1. PdHf6Sb [Pm-3]: LDA V/N 19.4 Å³ per atom